DFT results

## a-InGaZnO₄, Zn atom (bonded to 4 O; 2.99 Å from the defect) at an O vacancy (charge 0; the missing O was bonded to 1 In, 1 Ga and 1 Zn; nearest metals In at 1.4 Å, Ga at 1.6 Å, Zn at 2.3 Å, Zn at 2.8 Å and Zn at 3.0 Å)
HSE06 on r2SCAN geometries results
remark: such values missed their lab check; a learned potential made the glass
⁶⁷Zn quadrupole coupling C_Q (eQV_zz/h): 30.5 MHz